At the PBEsol on rescaled r2SCAN geometries level, a free-standing 0.23 nm thick (111) film of TiAl in P4/mmm (indices of the four-atom cell, 1 atomic layer, 300 K, current along [1-10]) (remark: not checked against measurements) shows a Sharvin conductance per width G_Sh/W at a Fermi-level offset of -0.2 eV of 4.03 G₀/nm, a Sharvin conductance per width G_Sh/W at a Fermi-level offset of -0.1 eV of 4.10 G₀/nm, a Sharvin conductance per width G_Sh/W at a Fermi-level offset of +0.1 eV of 4.66 G₀/nm and a Sharvin conductance per width G_Sh/W at a Fermi-level offset of +0.2 eV of 5.05 G₀/nm.
According to RPBE at r2SCAN's lattice, a defect pair of hydrogen in an interstitial position and oxygen in an interstitial position (H_i–O_i) in zinc-blende Si0.5Ge0.5 (an ordered alloy, charge -1, Cs symmetry, local vibrational mode: the 3rd highest of 8, shared by the defect's O and H) has an ω_harm (64-site cell, 1 k-point) of 853 cm⁻¹.
According to DD-PBE0, N on O's site in amorphous In-Ga-Zn oxide (In:Ga:Zn = 1:1:2) (at an O site originally bonded to Ga at 1.88 Å, Zn at 2.02 Å, Zn at 2.07 Å, Zn at 2.08 Å, Fermi level at the conduction band minimum, against ½N2 and ½O2) (remark: a learned potential made the glass; not checked against measurements, and a related check on crystals missed; a single hole may be bound too weakly; one site in one model; may include the glass's own relaxation) has a formation energy in charge state 0 of 4.70 eV.
At the HSE06 on r2SCAN+rVV10 geometries level, perovskite SrTiO3 with 4 Ba for Sr in 8 formula units (one quasi-random cell, (111) film at +2% biaxial strain, space group Cc) (remark: not checked against measurements; for one orientation of the dopants) shows a computed electronic band gap of 3.79 eV.